DD-PBE0 on HSE06 geometries gives interstitial Ni in α-Al2O3 [R-3c] (charge +1, spin 1/2, about Ci symmetry) a net unpaired spin on all aluminum atoms combined of -0.01 electrons, a net unpaired spin on all nickel atoms combined of 0.92 electrons and a net unpaired spin on all oxygen atoms combined of 0.09 electrons.
PBEsol on HSE06 geometries predicts that boron substituting for aluminum complexed with lithium substituting for aluminum (B_Al–Li_Al) in w-AlN (charge 0, spin 1, about C1 symmetry) has a net unpaired spin on all aluminum atoms combined of 0.04 electrons, a net unpaired spin on all boron atoms combined of -0.01 electrons, a net unpaired spin on all lithium atoms combined of 0.06 electrons and a net unpaired spin on all nitrogen atoms combined of 1.91 electrons.